Calculated properties

compound & space group & system & functional & remark & result \\
\hline
alpha-Al2O3 & R-3c & interstitial H, charge -1, no free-carrier scattering, 1e20 defects/cm³ & HSE06 (partly with r2SCAN force constants) + T-matrix and Boltzmann transport & the same calculation in r2SCAN missed its lab check on dopants that give free carriers; the defect's scattering is probably a little low & avg. phonon-defect relaxation rate 1/τ$_{def}$ (f = 2 THz) 0.77 ns⁻¹; avg. phonon-defect relaxation rate 1/τ$_{def}$ (f = 3 THz) 4.0 ns⁻¹; avg. phonon-defect relaxation rate 1/τ$_{def}$ (f = 4 THz) 13 ns⁻¹; avg. phonon-defect relaxation rate 1/τ$_{def}$ (f = 6 THz) 120 ns⁻¹; avg. phonon-defect relaxation rate 1/τ$_{def}$ (f = 8 THz) 120 ns⁻¹; avg. phonon-defect relaxation rate 1/τ$_{def}$ (f = 12 THz) 140 ns⁻¹ \\
3C-SiC & F$\bar{4}$3m & tantalum substitutional on carbon ($\mathrm{Ta_{C}}$), charge state +3, off-site Ta (interstitial–vacancy-like), free-carrier scattering neglected, defect concentration 1×10²⁰ cm⁻³ & HSE06 (partly with r2SCAN force constants) + T-matrix and Boltzmann transport & the same calculation in r2SCAN missed its lab check on dopants that give free carriers; the defect's scattering is probably a little low & avg. phonon-defect relaxation rate 1/τ$_{def}$ (f = 2 THz) 5.0 ns⁻¹; avg. phonon-defect relaxation rate 1/τ$_{def}$ (f = 3 THz) 110 ns⁻¹; avg. phonon-defect relaxation rate 1/τ$_{def}$ (f = 4 THz) 600 ns⁻¹; avg. phonon-defect relaxation rate 1/τ$_{def}$ (f = 6 THz) 330 ns⁻¹; avg. phonon-defect relaxation rate 1/τ$_{def}$ (f = 8 THz) 240 ns⁻¹; avg. phonon-defect relaxation rate 1/τ$_{def}$ (f = 12 THz) 230 ns⁻¹ \\
zinc-blende AlAs & F$\bar{4}$3m & hydrogen interstitial defect ($\mathrm{H_{i}}$), defect charge -1, concentration 1e20 cm⁻³, carrier-phonon scattering not included & HSE06 (partly with r2SCAN force constants) + T-matrix and Boltzmann transport & the same calculation in r2SCAN missed its lab check on dopants that give free carriers; the defect's scattering is probably a little low & avg. phonon-defect relaxation rate 1/τ$_{def}$ (f = 0.5 THz) 0.014 ns⁻¹; avg. phonon-defect relaxation rate 1/τ$_{def}$ (f = 1 THz) 0.28 ns⁻¹; avg. phonon-defect relaxation rate 1/τ$_{def}$ (f = 1.5 THz) 2.6 ns⁻¹; avg. phonon-defect relaxation rate 1/τ$_{def}$ (f = 2 THz) 71 ns⁻¹; avg. phonon-defect relaxation rate 1/τ$_{def}$ (f = 3 THz) 69 ns⁻¹; avg. phonon-defect relaxation rate 1/τ$_{def}$ (f = 4 THz) 48 ns⁻¹ \\
wurtzite AlN & P6$_3$mc & arsenic substitutional on aluminum ($\mathrm{As_{Al}}$), neutral charge state, defect density 1×10²⁰ cm⁻³ & r2SCAN + T-matrix and Boltzmann transport & this method missed its lab check & avg. phonon-defect relaxation rate 1/τ$_{def}$ (f = 2 THz) 3.4 ns⁻¹; avg. phonon-defect relaxation rate 1/τ$_{def}$ (f = 3 THz) 90 ns⁻¹; avg. phonon-defect relaxation rate 1/τ$_{def}$ (f = 4 THz) 290 ns⁻¹; avg. phonon-defect relaxation rate 1/τ$_{def}$ (f = 6 THz) 120 ns⁻¹; avg. phonon-defect relaxation rate 1/τ$_{def}$ (f = 8 THz) 110 ns⁻¹; avg. phonon-defect relaxation rate 1/τ$_{def}$ (f = 12 THz) 120 ns⁻¹ \\